Simulation summary

Q: What does MS0 give for a neutral Zr monovacancy in a sheet of TiZr₃S₈ (36-atom supercell, elemental reference states) (remark: doubtful: it includes the strain energy of another functional's geometry)?
A: The E_form is 6.61 eV.

Q: What does PBEsol+DMFT give for the (10-10) surface of Y6FeSn2 [P-62m] (13.9 Å film)?
A: The largest paramagnetic-state d-shell local moment at long times is 0.350 μ_B, the largest instantaneous d-shell magnetic moment is 1.912 μ_B and the effective mass enhancement is 1.075.

Task: estimate the hybrid DFT (HSE06) result for Hf substituting for Ta in Li2TaBiO6 [R3] (1 in 7) (remark: doubtful: the cell isn't fully relaxed).
Answer: theoretical largest spacing between adjacent energy levels near the Fermi level 3.015 eV, theoretical energy gap between occupied and unoccupied states 0.000 eV, net spin magnetization integrated over the cell 1 μ_B and maximum atom-resolved spin moment 0.187 μ_B

Task: estimate the hybrid DFT (HSE06) result for Ti₃SiO₈ [Pm, #6].
Answer: lattice parameter a 5.767 angstrom, lattice parameter b 3.681 angstrom and unit cell dimension c 8.652 angstrom

Task: estimate the DFT (r2SCAN) result for Ba₂SiTe₄ [Ama2, #40].
Answer: V/N 39.6 Å^3/atom

Q: What does DFT (r2SCAN) give for neutral antisite Br on the S sublattice (3-fold site) in Bi₂MnMgS₄Br₂ [C2/m, #12] (30 atoms per supercell) (remark: not the ground state; doubtful)?
A: The theoretical largest spacing between adjacent energy levels near the Fermi level is 0.991 eV and the theoretical energy gap between occupied and unoccupied states is 0.249 eV.

Q: What does hybrid DFT (HSE06) give for a neutral Au monovacancy (11-fold site) in Cu₂AgAu₄ [Pbam, #55] (28 atoms per supercell)?
A: The density of states within about 0.4 eV of the Fermi energy is 0.232 states/eV per atom.

Task: estimate the DFT (r2SCAN) result for the AlFe₂Mo(110) surface [Fm-3m, #225] (4.1 Å thin film) (remark: not the ground state; doubtful).
Answer: WF 4.77 eV

Q: What does DFT (r2SCAN) give for a neutral In monovacancy (site 1 of 2) in Ga₅In₃As₈ [Fmm2, #42] (32 atoms per supercell)?
A: The mean radial shift ⟨Δr⟩ of the defect's first neighbours (negative if inward) is -0.284 angstrom and the maximum change in position of a host atom is 0.311 angstrom.

Task: estimate the DFT-PBEsol result for a neutral Cr interstitial in CuInCrS4 [Imma] (28-atom cell, from the pure elements).
Answer: E_form -1.18 eV

Task: estimate the DFT (r2SCAN) result for Pt substituting for Ru in L12 Ru₃Nb (on 1 of 24 sublattice sites).
Answer: density of states within about 0.4 eV of the Fermi energy 1.003 states/eV per atom

Task: estimate the MACE-MPA-0 (machine-learned potential) result for a neutral Mg monovacancy (site 1 of 2) in GaMg₃ [Pmmn, #59] (Ga-rich environment, 32 atoms per supercell) (remark: doubtful: the cell, or its vacuum, may be too small for this result).
Answer: E_form 0.22 eV

Task: estimate the r2SCAN+SOC result for RhHfSi [Pnma, #62].
Answer: V/N 15.6 Å^3/atom

Task: estimate the DFT (r2SCAN) result for Mg substituting for Pd (site 2 of 2) in D022 Pd₃Nb [I4/mmm, #139] (on 1 of 27 sublattice sites).
Answer: lattice parameter a 3.888 angstrom, unit cell dimension c 8.120 angstrom, average of the 12 shortest interatomic distances from the doping site 2.803 angstrom and atomic volume change ΔΩ/Ω0 0.518 %

Task: estimate the optB88-vdW result for Ca substituting for Mg in MnMgRb₂F₆ [P4/mmm, #123] (on 1 of 4 sublattice sites) (remark: not the ground state).
Answer: net spin magnetization integrated over the cell 20 μ_B and maximum atom-resolved spin moment 4.598 μ_B

Task: estimate the DFT (r2SCAN) result for Zn substituting for Cd (site 4 of 4) in HgCd₄SeTe₄ [P1, #1] (on 1 of 12 sublattice sites).
Answer: lattice parameter a 4.561 angstrom, lattice parameter b 6.434 angstrom, unit cell dimension c 12.06 angstrom, average of the 4 shortest interatomic distances from the doping site 2.661 angstrom and atomic volume change ΔΩ/Ω0 -1.380 %